fluorite-type PtGa2 [Fm-3m, #225], (100) surface plane, outermost layer 2 Ga, subsurface Pt and, on the other side, outermost layer Pt, subsurface 2 Ga by DFT (r2SCAN) -> mean surface energy 1.41 J/m², mean tensile surface stress averaged over directions 0.2 N/m
SrNb4O6 [P4/mmm], (100) surface, ending in SrNbO3 over Nb3O3 and, on the other side, ending in Nb3O3 over SrNbO3 by DFT (r2SCAN) -> mean surface energy 1.40 J/m², mean tensile surface stress averaged over directions 2.5 N/m
Bi4GeTe7 [P-3m1, #164], (0001) surface plane, outermost layer Te, subsurface Bi, Te and Bi and, on the other side, outermost layer Te, subsurface Bi, Te and Ge by r2SCAN+rVV10 -> mean surface energy 0.15 J/m², cleavage energy 19.1 meV/Å², mean tensile surface stress averaged over directions 0.2 N/m
triiron nitride (Fe3N) [C222_1, #20], (001) surface plane, outermost layer 3 Fe, subsurface N and, on the other side, outermost layer N, subsurface 3 Fe by DFT (r2SCAN) -> mean surface energy 1.93 J/m², mean tensile surface stress averaged over directions 1.1 N/m
copper germanium selenide (Cu2GeSe3) [Cc, #9], (110) surface plane, outermost layer half a layer of Cu, subsurface Se and Cu by DFT (r2SCAN) -> mean surface energy 0.38 J/m², mean tensile surface stress averaged over directions 0.0 N/m
3R-calcium disilicide [R-3m, #166], (0001) surface plane, outermost layer Ca, subsurface Si and, on the other side, outermost layer Si, subsurface Si by DFT (r2SCAN) -> mean surface energy 1.47 J/m², mean tensile surface stress averaged over directions 0.0 N/m
Mn7ZnN2 [P4/mmm, #123], (101) surface plane, outermost layer MnZn, subsurface Mn2N and, on the other side, outermost layer Mn2N, subsurface 2 Mn by DFT (r2SCAN) -> mean surface energy 1.73 J/m², mean tensile surface stress averaged over directions 1.1 N/m
ordered Sr1.5Ca1.5Au2 [Amm2, #38], (011) surface plane, outermost layer half a layer of Ca, subsurface Au and Sr by DFT (r2SCAN) -> mean surface energy 0.59 J/m², mean tensile surface stress averaged over directions 0.6 N/m
Cr3AlB4 [Pmmm, #47], (010) surface plane, outermost layer Cr2B2, subsurface CrAlB2 and, on the other side, outermost layer CrAlB2, subsurface Cr2B2 by DFT (r2SCAN) -> mean surface energy 3.16 J/m², mean tensile surface stress averaged over directions 3.0 N/m
cubic LaMn7O12, (100) surface plane, outermost layer 2 O, subsurface 2 O and 4 Mn and, on the other side, outermost layer LaMn3O4, subsurface 2 O by DFT (r2SCAN) -> mean surface energy 1.48 J/m², mean tensile surface stress averaged over directions 2.3 N/m
EuNi5As3 [Cmcm, #63], (001) surface plane, outermost layer Ni, subsurface Ni and As and, on the other side, outermost layer EuAs, subsurface Ni by DFT (r2SCAN) -> mean surface energy 1.43 J/m², mean tensile surface stress averaged over directions 0.3 N/m
ThAu2 [P6/mmm, #191], (0001) surface plane, outermost layer Th, subsurface 2 Au and, on the other side, outermost layer 2 Au, subsurface Th by DFT (r2SCAN) -> mean surface energy 1.25 J/m², mean tensile surface stress averaged over directions 0.0 N/m
ErZnTl [P63/mmc], (20-23) surface, ending in Tl over Er and, on the other side, ending in Zn over Er by DFT (r2SCAN) -> mean surface energy 1.07 J/m², mean tensile surface stress averaged over directions 1.0 N/m
Zn2InSbO6 [R3], (10-11) surface, ending in half a plane of O over Zn, O and O and, on the other side, ending in half a plane of O over In by DFT (r2SCAN) -> mean surface energy 1.79 J/m², mean tensile surface stress averaged over directions -1.6 N/m
ordered InAs0.875P0.125 [F-43m, #216], (100) surface plane, outermost layer half a layer of In, subsurface As3P and, on the other side, outermost layer half a layer of In, subsurface 4 As by r2SCAN+rVV10 -> mean surface energy 0.89 J/m², mean tensile surface stress averaged over directions 0.3 N/m
CdZnTe2 [P3m1], (10-10) surface, ending in CdTe over ZnTe and, on the other side, ending in ZnTe over CdTe by r2SCAN+rVV10 -> mean surface energy 0.33 J/m², mean tensile surface stress averaged over directions 0.3 N/m
Zr5Al3C [P6_3/mcm, #193], (10-11) surface plane, outermost layer ZrAl, subsurface ZrAl and ZrAl and, on the other side, outermost layer Zr, subsurface C by DFT (r2SCAN) -> mean surface energy 1.96 J/m², mean tensile surface stress averaged over directions 1.0 N/m
CuV2S4 [Fd-3m], (311) surface, ending in V over 3 S and, on the other side, ending in 3 S over S by DFT (r2SCAN) -> mean surface energy 0.70 J/m², mean tensile surface stress averaged over directions 0.0 N/m
Ba3Bi2Se6 [C2/m, #12], (001) surface plane, outermost layer Se, subsurface Ba by r2SCAN+rVV10 -> mean surface energy 0.46 J/m², mean tensile surface stress averaged over directions 0.1 N/m
Zr5Pb3S [P63/mcm], (0001) surface, ending in Zr (out of Zr2S) over Zr3Pb3 and, on the other side, ending in ZrS (out of Zr2S) over Zr3Pb3 by DFT (r2SCAN) -> mean surface energy 1.34 J/m², mean tensile surface stress averaged over directions 1.3 N/m
YCo2RhSi2 [Imma, #74], (011) surface plane, outermost layer Y, subsurface 2 Co and, on the other side, outermost layer Si, subsurface Si and Co2Rh2 by DFT (r2SCAN) -> mean surface energy 2.44 J/m², mean tensile surface stress averaged over directions 1.6 N/m
Hg4Te2SeS [I-42m, #121], (001) surface plane, outermost layer half a layer of Hg, subsurface SeS and, on the other side, outermost layer half a layer of Hg, subsurface 2 Te by r2SCAN+rVV10 -> mean surface energy 0.24 J/m², mean tensile surface stress averaged over directions 0.2 N/m
ZrNi4Zn [F-43m, #216], (110) surface plane, outermost layer 2 Ni, subsurface ZrNi2Zn and, on the other side, outermost layer ZrNi2Zn, subsurface 2 Ni by DFT (r2SCAN) -> mean surface energy 2.26 J/m², mean tensile surface stress averaged over directions 1.9 N/m
Nb3S4 [P63/m], (11-20) surface, ending in S over Nb and, on the other side, ending in S over Nb and NbS by DFT (r2SCAN) -> mean surface energy 0.92 J/m², mean tensile surface stress averaged over directions 0.7 N/m